Computed values

formula & space group & case & functional & remark & result \\
\hline
AlBN$_{2}$ & P3m1, #156 & - & LAK & - & direction-averaged hole mass m$_{h}$ (harmonic mean) 0.816 m_0 \\
AuHO & Aem2, #39 & - & r²SCAN+D3(BJ) & - & direction-averaged hole mass m$_{h}$ (harmonic mean) 0.402 m_0 \\
Ti$_{2}$N$_{2}$O & Cmc2$_{1}$, #36 & -3% (100) biaxial strain, out-of-plane dimension fixed & rSCAN & - & direction-averaged hole mass m$_{h}$ (harmonic mean) 2.484 m_0; E$_{strain}$ 12.45 meV atom⁻¹; average in-plane normal stress (+ tensile, − compressive) -3.426 GPa \\
CaPbHfTiO$_{6}$ & Pm, #6 & at 12 GPa & DFT (PBEsol) & doubtful: the cells may differ in a second way, such as a distortion that only some of them made, so their differences needn't come from the stated change & direction-averaged hole mass m$_{h}$ (harmonic mean) 0.793 m_0 \\
AlPO$_{4}$ & I-4, #82 & - & GLLB-SC & - & direction-averaged hole mass m$_{h}$ (harmonic mean) 4.488 m_0 \\
GaAlPAs & R3m & - & DFT (LDA) & - & direction-averaged hole mass m$_{h}$ (harmonic mean) 0.222 m_0 \\
ordered Ta$_{0.25}$Nb$_{0.75}$N & Pmm2, #25 & [010] axis strained uniaxially by -3% & SCAN & doubtful & direction-averaged hole mass m$_{h}$ (harmonic mean) 0.808 m_0 \\
TlPbI$_{3}$ & Cmcm, #63 & sheared by +1.5% between the [001] and [100] axes & DFT (PBEsol) & - & direction-averaged hole mass m$_{h}$ (harmonic mean) 0.815 m_0 \\
SiO2 & I41/amd & - & rev-vdW-DF2 & - & direction-averaged hole mass m$_{h}$ (harmonic mean) 2.491 m_0 \\
PtZrTiS6 & - & sheet, +3% biaxial strain in its plane & GLLB-SC & - & direction-averaged hole mass m$_{h}$ (harmonic mean) 0.484 m_0 \\
Tl3AsS3 & R3m & +2.25% shear strain between [0001] and [11-20] & DFT (PBE) & - & direction-averaged hole mass m$_{h}$ (harmonic mean) 0.387 m_0 \\
KTlCl$_{2}$ & P-3m1, #164 & in the KTlBr$_{2}$ lattice & DFT (PBE) & doubtful & direction-averaged hole mass m$_{h}$ (harmonic mean) 1.545 m_0 \\
Mg2GaAl3O8 & Cm & +1.2% uniaxial strain along [010] & DFT (PBEsol) & - & direction-averaged hole mass m$_{h}$ (harmonic mean) 1.181 m_0; E$_{strain}$ 0.631 meV atom⁻¹; σ$_{uniaxial}$ (tensile > 0) 1.808 GPa \\
CaBrCl & P2/m, #10 & biaxially strained by +2.4% in the (001) plane & PBE+D3(BJ) & doubtful & direction-averaged hole mass m$_{h}$ (harmonic mean) 1.473 m_0 \\
Zn4SeTe3 & P-4m2 & - & DFT (PBEsol) & - & direction-averaged hole mass m$_{h}$ (harmonic mean) 0.190 m_0; G$_{H}$ 24.77 GPa; VRH-averaged elastic modulus E 64.38 GPa; C$_{11}$ 92.89 GPa; C$_{12}$ 25.79 GPa \\
ordered Cd$_{0.2}$Mg$_{0.8}$O & I-4m2, #119 & - & DFT (PBEsol) & doubtful & direction-averaged hole mass m$_{h}$ (harmonic mean) 1.438 m_0 \\
ScGa$_{3}$O$_{6}$ & Cm, #8 & biaxially strained by +3% in the (001) plane & mBJ & doubtful & direction-averaged hole mass m$_{h}$ (harmonic mean) 1.562 m_0 \\
LaScO3 & P3m1 & - & DFT (PBE) & - & direction-averaged hole mass m$_{h}$ (harmonic mean) 1.928 m_0 \\
ordered Ge$_{0.25}$Si$_{0.75}$O$_{2}$ & P3, #143 & [0001] axis strained uniaxially by +0.8% & DFT (LDA) & - & direction-averaged hole mass m$_{h}$ (harmonic mean) 1.796 m_0 \\
Bi2SeTe2 & - & sheet, -1% uniaxial strain in its plane, at right angles to a shortest lattice vector & DFT (r2SCAN) & doubtful: the k-points may have missed a band edge, or a crossing of bands & direction-averaged hole mass m$_{h}$ (harmonic mean) 0.563 m_0 \\
PbSn$_{5}$C$_{6}$ & P3m1, #156 & - & r²SCAN+D3(BJ) & - & direction-averaged hole mass m$_{h}$ (harmonic mean) 0.171 m_0 \\
Si2N2O & Cmc21 & -0.8% biaxial strain in the (001) plane & DFT (r2SCAN) & - & direction-averaged hole mass m$_{h}$ (harmonic mean) 2.846 m_0; E$_{strain}$ 1.633 meV atom⁻¹; average in-plane normal stress (+ tensile, − compressive) -2.734 GPa \\
ordered Mg$_{0.5}$Hg$_{0.5}$Se$_{0.5}$Te$_{0.5}$ & Pmm2, #25 & in the CdHgSeTe lattice & DFT (PBE) & doubtful: the gap is so narrow that the bands may be inverted & direction-averaged hole mass m$_{h}$ (harmonic mean) 0.111 m_0 \\
3R-MoSSe & R3m, #160 & +2% (0001) biaxial strain, out-of-plane dimension fixed & GLLB-SC & - & direction-averaged hole mass m$_{h}$ (harmonic mean) 0.700 m_0 \\